DFT results

ωB97M-V/SMD//B3LYP-D4 with no outer waters run on [TeO(C2HO4)2(OH)3]- (solvent: water), octahedral, singlet, ligand bound by 2 carboxyl O, protonated at carboxyl O ×2; ligand, in any protonation state: oxalate finished: Wiberg bond order, Te–carboxyl O (minimum) = 0.33, largest Wiberg bond index between Te and a carboxyl O of the ligand = 0.34, Wiberg bond index between tellurium and the oxo oxygen = 1.00, lowest Te–OH WBI = 0.63, WBI_max(Te–OH) = 0.65